crystal, space group, method, remark, electron band mass [m₀]
Sr4BrCl7, P-43m, PBEsol+D3(BJ), -, 0.37
triclinic SiGe3S8, P1, r2SCAN+D3(BJ), -, 0.86
Na2Li2SSe, P4mm, DFT (PBEsol), -, 0.27
cubic CaPdF6, Fm-3m, DFT (PBEsol), doubtful, 1.63
monoclinic Li3AgBr3I, Cm, HSE06 hybrid DFT, -, 0.37
tetragonal MgZn4Te5, I-4m2, SCAN, -, 0.12
cubic BTaO4, F-43m, DFT (PBEsol), -, 0.66
tetragonal CsRbCdZrO4, I-4, optB88-vdW, -, 0.52
tetragonal Li2LaAlO4, I-42m, MN12-L, -, 0.52
monoclinic Sn2OBr2, C2/m, rVV10, -, 0.48
cubic Li12SbAs3, Pm-3m, PBEsol+D3, -, 0.37
La3YO8, Cm, vdW-DF-cx, -, 0.72